gaseous RuHF, name: fluorohydridoruthenium by B2GP-PLYP-D3(BJ)//ωB97X-D3(BJ) (remark: not checked against measurements) -> vertical photodetachment energy of the anion 2.01 eV
gaseous HfF4(NH3), name: amminetetrafluorohafnium by PBE0-D3(BJ)//ωB97X-D3(BJ) (remark: not checked against measurements; the ion is at best metastable) -> negative-ion vertical detachment energy (ion made up of loosely held fragments) 2.44 eV
gaseous MoCp2Me2, name: bis(cyclopentadienyl)dimethylmolybdenum by ωB97M-V//ωB97X-D3(BJ) (remark: not checked against measurements; spin-contaminated) -> vertical photodetachment energy of the anion 1.01 eV
gaseous NCl2, name: nitrogen dichloride by ωB97M-V//ωB97X-D3(BJ) (remark: not checked against measurements; spin-contaminated) -> negative-ion vertical detachment energy (ion made up of loosely held fragments) 4.10 eV
gaseous Ru(Me-amd), name: (N,N'-dimethylacetamidinato)ruthenium by PBE0-D3(BJ)//ωB97X-D3(BJ) (remark: not checked against measurements) -> vertical photodetachment energy of the anion 0.59 eV
gaseous TiO(OH), name: hydroxooxotitanium by PBE0-D3(BJ)//ωB97X-D3(BJ) (remark: not checked against measurements; a ground state's spin is unsure; not a one-electron transition, so may not be a spectrum's first strong band) -> vertical photodetachment energy of the anion 1.21 eV
gaseous Co(OAc), name: (acetato)cobalt by CCSD(T)//ωB97X-D3(BJ) (remark: not checked against measurements) -> vertical electron detachment energy of the rearranged anion 2.00 eV
gaseous MoCl2(NCMe)2, name: bis(acetonitrile)dichloromolybdenum by ωB97M-V//ωB97X-D3(BJ) (remark: not checked against measurements; a ground state's spin is unsure; the ion is at best metastable) -> vertical photodetachment energy of the anion 0.25 eV
gaseous c-C5F8, name: octafluorocyclopentene by ωB97M-V//ωB97X-D3(BJ) (remark: not checked against measurements) -> vertical photodetachment energy of the anion 2.24 eV
gaseous TiClI, name: chloroiodotitanium by PBE0-D3(BJ)//ωB97X-D3(BJ) (remark: not checked against measurements; a ground state's spin is unsure; probably a little low, as the bonds to iodine come out too short) -> vertical photodetachment energy of the anion 1.71 eV
gaseous BCl2(OEt), name: dichloro(ethoxy)borane by B2GP-PLYP-D3(BJ)//ωB97X-D3(BJ) (remark: not checked against measurements; the ion is at best metastable) -> vertical photodetachment energy of the anion 1.53 eV
gaseous RuI4, name: ruthenium tetraiodide by r2SCAN-D4//ωB97X-D3(BJ) (remark: not checked against measurements; a ground state's spin is unsure; probably a little low, as the bonds to iodine come out too short) -> vertical photodetachment energy of the anion 3.74 eV
gaseous N2O, name: nitrous oxide by ωB97M-V//ωB97X-D3(BJ) (remark: not checked against measurements; the ion is at best metastable) -> vertical photodetachment energy of the anion 1.68 eV
gaseous Rh(NH2), name: amidorhodium by PBE0-D3(BJ)//ωB97X-D3(BJ) (remark: not checked against measurements; not a one-electron transition, so may not be a spectrum's first strong band) -> vertical photodetachment energy of the anion 0.86 eV
gaseous HN3, name: hydrazoic acid by ωB97M-V//ωB97X-D3(BJ) (remark: not checked against measurements; the ion is at best metastable) -> vertical photodetachment energy of the anion 1.30 eV
gaseous Zn(OH)(Me-amd), name: (N,N'-dimethylacetamidinato)(hydroxo)zinc by B2GP-PLYP-D3(BJ)//ωB97X-D3(BJ) (remark: not checked against measurements; the ion is at best metastable) -> vertical photodetachment energy of the anion 0.62 eV
gaseous CF3COF, name: trifluoroacetyl fluoride by PBE0-D3(BJ)//ωB97X-D3(BJ) (remark: not checked against measurements) -> vertical photodetachment energy of the anion 1.98 eV
gaseous ZrF(NMe2), name: (dimethylamido)fluorozirconium by ωB97M-V//ωB97X-D3(BJ) (remark: not checked against measurements) -> vertical photodetachment energy of the anion 0.79 eV
gaseous RhOF2, name: difluorooxorhodium by B2GP-PLYP-D3(BJ)//ωB97X-D3(BJ) (remark: not checked against measurements; the double hybrid and the other functionals disagree; spin-contaminated; an electronic state is unsure) -> vertical photodetachment energy of the anion 4.70 eV
gaseous HfEtCl, name: chloro(ethyl)hafnium by ωB97M-V//ωB97X-D3(BJ) (remark: not checked against measurements) -> vertical photodetachment energy of the anion 0.84 eV
gaseous Sb(NMe2), name: (dimethylamido)antimony by r2SCAN-D4//ωB97X-D3(BJ) (remark: not checked against measurements) -> vertical photodetachment energy of the anion 1.01 eV
gaseous SiF2Cl2, name: dichlorodifluorosilane by ωB97M-V//ωB97X-D3(BJ) (remark: not checked against measurements) -> vertical photodetachment energy of the anion 2.74 eV
gaseous IrO2H2, name: dihydridodioxoiridium by CCSD(T)//ωB97X-D3(BJ) (remark: not checked against measurements; a ground state's spin is unsure; spin-contaminated) -> vertical photodetachment energy of the anion 2.29 eV
gaseous CoF2Cl, name: chlorodifluorocobalt by ωB97M-V//ωB97X-D3(BJ) (remark: not checked against measurements; not a one-electron transition, so may not be a spectrum's first strong band) -> vertical photodetachment energy of the anion 4.68 eV